Computed values

Compound & System & Method & Remark & log10(k_1/s⁻¹), forward step, T = 200 °C & log10(k_1/s⁻¹), forward step, T = 300 °C & log10(k_1/s⁻¹), forward step, T = 400 °C \\
\hline
CH3OH* → CH3O* + H* on Mo(110) precovered with 10.7 F/nm² & supercell area of 1.12 nm² & harmonic transition-state theory on RPBE//rev-vdW-DF2 & the layer rearranges into a lower form than its reference; the layer has a lower arrangement that the search missed; the barrier may be too high, as the path starts above the reactants' lowest state; counts from the reactant's rearranged layer; the top may be too high, as its layer is in a higher form than the reactant's & 5.5 & 6.8 & 7.8 \\
reaction Ru(EtCp)(dmpd)* → Ru(dmpd)* + (EtCp)* on Ru(0001) precovered with 0.6 dmpd per nm² & 1.59 nm² cell, dmpd: 2,4-dimethylpentadienyl & harmonic transition-state theory on RPBE//rev-vdW-DF2 & DFT didn't follow the whole path; the saddle is mainly another motion than the bond's breaking; may be too fast, as any rise to the separated fragments isn't counted; the reactant is unbound in this method, so this means little & -2.2 & 0.3 & 2.1 \\